Computed values

harmonic transition-state theory on r2SCAN+rVV10//rev-vdW-DF2 predicts that the reaction Ru(dmbd)(CO)3* → Ru(CH3C(CH)C(CH2)CH3)(CO)3* + H* on Ru(10-15) (dmbd: 2,3-dimethylbutadiene) (remark: the same calculation in rev-vdW-DF2 missed its lab check on barriers; it probably has a faster way to split) has a log₁₀ of the forward rate constant k_f (s⁻¹) at 200 °C of 8.0, a log₁₀ of the forward rate constant k_f (s⁻¹) at 300 °C of 8.9, a log₁₀ of the forward rate constant k_f (s⁻¹) at 400 °C of 9.6 and a log10 of the site-normalized backward rate constant in s⁻¹ at unit coverages, 300 °C of 0.2.

harmonic transition-state theory on optB88-vdW//rev-vdW-DF2 predicts that the reaction Ir(Cp)* + O* → Ir* + cyclo[CH(O)CHCHCHCH]* on Ir(100) (remark: the same calculation in rev-vdW-DF2 missed its lab check on barriers; the saddle is only one stage's, and another may be higher; DFT didn't follow the whole path; the saddle is mainly another motion than the bond's breaking) has a log10 of the forward reaction rate per site in s⁻¹ at unit coverages and 200 °C of -7.8, a log10 of the forward reaction rate per site in s⁻¹ at unit coverages and 300 °C of -4.4, a log10 of the forward reaction rate per site in s⁻¹ at unit coverages and 400 °C of -2.1 and a log10 of the site-normalized backward rate constant in s⁻¹ at unit coverages, 300 °C of 3.0.

harmonic transition-state theory on r2SCAN+rVV10//rev-vdW-DF2 gives dissociation of one N(CH3)2 ligand from adsorbed Mo((CH3)3CN)2(N(CH3)2)2, giving Mo((CH3)3CN)2(N(CH3)2)* and N(CH3)2*, on Mo(110) at a CO precoverage of 9.1 nm⁻² (surface cell area 1.75 nm²) (remark: the same calculation in rev-vdW-DF2 missed its lab check on clean surfaces' barriers; may be too fast, as any rise to the separated fragments isn't counted) a log₁₀ of the forward rate constant k_f (s⁻¹) at 200 °C of 12.6, a log₁₀ of the forward rate constant k_f (s⁻¹) at 300 °C of 12.6 and a log₁₀ of the forward rate constant k_f (s⁻¹) at 400 °C of 12.7.

harmonic transition-state theory on rev-vdW-DF2 gives the elementary step CH2C(CH2)NC(CH2)N* → CH2C(CH2)N* + CH2CN* over (Ni,Si)-terminated NiSi(010) indexed with b < a < c (remark: this method missed its lab check on barriers; the surface itself rearranges; the barrier may be too low, as DFT didn't follow the whole path) a log₁₀ of the forward rate constant k_f (s⁻¹) at 200 °C of 7.1, a log₁₀ of the forward rate constant k_f (s⁻¹) at 300 °C of 8.3 and a log₁₀ of the forward rate constant k_f (s⁻¹) at 400 °C of 9.2.

harmonic transition-state theory on rev-vdW-DF2 predicts that the reaction Rh(acac)(cod)* → Rh(cod)* + acac* on Rh(111) precovered with 4.5 C2H5 per nm² (1.57 nm² cell, acac: acetylacetonate, cod: 1,5-cyclooctadiene) (remark: this method missed its lab check on clean surfaces' barriers; the barrier may be too high, as the path starts above the reactants' lowest state; may be too fast, as any rise to the separated fragments isn't counted) has a log₁₀ of the forward rate constant k_f (s⁻¹) at 200 °C of -4.2, a log₁₀ of the forward rate constant k_f (s⁻¹) at 300 °C of -1.7, a log₁₀ of the forward rate constant k_f (s⁻¹) at 400 °C of 0.1 and a log10 of the reactive uptake coefficient at 300 °C, excluding site blocking by the layer of -13.5.

harmonic transition-state theory on RPBE//rev-vdW-DF2 gives the reaction Ni(iPr-dad)* → Ni(CH3CH(CH2)NCHCHNCH(CH3)CH3)* + H* on Al-terminated NiAl(100) (iPr-dad: 1,4-diisopropyl-1,4-diazabutadiene) a log₁₀ of the forward rate constant k_f (s⁻¹) at 200 °C of -0.3, a log₁₀ of the forward rate constant k_f (s⁻¹) at 300 °C of 2.0, a log₁₀ of the forward rate constant k_f (s⁻¹) at 400 °C of 3.6 and a log10 of the site-normalized backward rate constant in s⁻¹ at unit coverages, 300 °C of -3.0.

harmonic transition-state theory on rev-vdW-DF2 gives AlH3* → AlH2* + H* on Al/Ru-terminated RuAl(110) (remark: this method missed its lab check on barriers) a log₁₀ of the forward rate constant k_f (s⁻¹) at 200 °C of 12.3, a log₁₀ of the forward rate constant k_f (s⁻¹) at 300 °C of 12.5, a log₁₀ of the forward rate constant k_f (s⁻¹) at 400 °C of 12.6 and a log10 of the reactive sticking coefficient at 300 °C of 0.0.

harmonic transition-state theory on optB88-vdW//rev-vdW-DF2 gives Al(C2H5)F2* → AlF2* + C2H5* on aluminum-terminated D0₂₃-phase ZrAl3(110) (remark: the same calculation in rev-vdW-DF2 missed its lab check on barriers) a log₁₀ of the forward rate constant k_f (s⁻¹) at 200 °C of 7.3, a log₁₀ of the forward rate constant k_f (s⁻¹) at 300 °C of 8.3, a log₁₀ of the forward rate constant k_f (s⁻¹) at 400 °C of 8.9, a log10 of the site-normalized backward rate constant in s⁻¹ at unit coverages, 300 °C of 11.5 and a log10 of the reactive sticking coefficient at 300 °C of 0.0.

harmonic transition-state theory on r2SCAN+rVV10//rev-vdW-DF2 predicts that the reaction Co(iPr-amd)2* + H* → Co(iPr-amd)* + HiPr-amd* on Co(0001) (HiPr-amd: N,N'-diisopropylacetamidine, iPr-amd: N,N'-diisopropylacetamidinate) (remark: the same calculation in rev-vdW-DF2 missed its lab check on barriers; its magnetic state may differ from rev-vdW-DF2's; a lower minimum lies just before the saddle; DFT didn't follow the whole path) has a log10 of the forward reaction rate per site in s⁻¹ at unit coverages and 200 °C of 3.2, a log10 of the forward reaction rate per site in s⁻¹ at unit coverages and 300 °C of 5.2 and a log10 of the forward reaction rate per site in s⁻¹ at unit coverages and 400 °C of 6.5.

harmonic transition-state theory on optB88-vdW//rev-vdW-DF2 gives the reaction CH3CH2CCHCHCHCH* → CH3CH2CCHCCHCH* + H* on Co/Si-terminated CoSi2(110) (remark: the same calculation in rev-vdW-DF2 missed its lab check on barriers) a log₁₀ of the forward rate constant k_f (s⁻¹) at 200 °C of 10.6, a log₁₀ of the forward rate constant k_f (s⁻¹) at 300 °C of 11.2, a log₁₀ of the forward rate constant k_f (s⁻¹) at 400 °C of 11.6 and a log10 of the site-normalized backward rate constant in s⁻¹ at unit coverages, 300 °C of 2.7.

harmonic transition-state theory on rev-vdW-DF2 predicts that the reaction Sc(Me-amd)Cp2* → Sc(cyclo[CCHCHCHCH])(Me-amd)(Cp)* + H* on Al/Sc-terminated Al3Sc(111) precovered with 6.9 CH3 per nm² (2.03 nm² cell, Me-amd: N,N'-dimethylacetamidinate) (remark: this method missed its lab check on clean surfaces' barriers; may be too fast, as any rise to the separated fragments isn't counted) has a log₁₀ of the forward rate constant k_f (s⁻¹) at 200 °C of -6.2, a log₁₀ of the forward rate constant k_f (s⁻¹) at 300 °C of -2.9, a log₁₀ of the forward rate constant k_f (s⁻¹) at 400 °C of -0.5 and a log10 of the reactive uptake coefficient at 300 °C, excluding site blocking by the layer of -16.4.

harmonic transition-state theory on rev-vdW-DF2 gives SiH3CH3* dissociation to SiH2CH3* and H* on the Co/Si-terminated CoSi(100) surface at a preadsorbed CH2CHCH2 coverage of 3.4 nm⁻² (surface cell area 1.17 nm²) (remark: this method missed its lab check on clean surfaces' barriers; the layer rearranges into a higher form than its reference, and a lower one may exist; the barrier may be too high, as the path starts above the reactants' lowest state) a log₁₀ of the forward rate constant k_f (s⁻¹) at 200 °C of 9.7, a log₁₀ of the forward rate constant k_f (s⁻¹) at 300 °C of 10.3, a log₁₀ of the forward rate constant k_f (s⁻¹) at 400 °C of 10.7 and a log10 of the site-normalized backward rate constant in s⁻¹ at unit coverages, 300 °C of 10.3.

harmonic transition-state theory on r2SCAN+rVV10//rev-vdW-DF2 gives the reaction SiCl3N(CH3)2* → SiCl2N(CH3)2* + Cl* on Mo/Si-terminated tetragonal MoSi2(110) (remark: the same calculation in rev-vdW-DF2 missed its lab check on barriers; no saddle was found on the path) a log₁₀ of the forward rate constant k_f (s⁻¹) at 200 °C of 13.0, a log₁₀ of the forward rate constant k_f (s⁻¹) at 300 °C of 13.1, a log₁₀ of the forward rate constant k_f (s⁻¹) at 400 °C of 13.1, a log10 of the site-normalized backward rate constant in s⁻¹ at unit coverages, 300 °C of 5.7 and a log10 of the reactive sticking coefficient at 300 °C of 0.0.

harmonic transition-state theory on r2SCAN+rVV10//rev-vdW-DF2 predicts that CH3CH2CH2* → CH3CHCH2* + H* on Pt(111) (remark: the same calculation in rev-vdW-DF2 missed its lab check on barriers) has a log₁₀ of the forward rate constant k_f (s⁻¹) at 200 °C of 8.3, a log₁₀ of the forward rate constant k_f (s⁻¹) at 300 °C of 9.1, a log₁₀ of the forward rate constant k_f (s⁻¹) at 400 °C of 9.7 and a log10 of the site-normalized backward rate constant in s⁻¹ at unit coverages, 300 °C of 4.1.

harmonic transition-state theory on rev-vdW-DF2 predicts that the dissociation of adsorbed RhCl3 into adsorbed RhCl2 and adsorbed Cl on the Si-terminated (011) surface of MnP-type RhSi (b < a < c setting) precovered with 15.2 H per nm² (surface cell area 1.58 nm²) (remark: this method missed its lab check on clean surfaces' barriers; an adsorbed state may be short-lived; the saddle has no imaginary mode on a rigid slab; may be too fast, as any rise to the separated fragments isn't counted) has a log₁₀ of the forward rate constant k_f (s⁻¹) at 200 °C of 4.6, a log₁₀ of the forward rate constant k_f (s⁻¹) at 300 °C of 5.9 and a log₁₀ of the forward rate constant k_f (s⁻¹) at 400 °C of 6.9.

harmonic transition-state theory on r2SCAN+rVV10//rev-vdW-DF2 predicts that Hf(NH2)Br4* → Hf(HBr)(NH)Br3* on Hf/N-terminated HfN(100) (remark: the same calculation in rev-vdW-DF2 missed its lab check on barriers) has a log₁₀ of the forward rate constant k_f (s⁻¹) at 200 °C of -4.7, a log₁₀ of the forward rate constant k_f (s⁻¹) at 300 °C of -1.4, a log₁₀ of the forward rate constant k_f (s⁻¹) at 400 °C of 1.0 and a common logarithm of the rate constant of the back reaction in s⁻¹ at 300 °C of 12.4.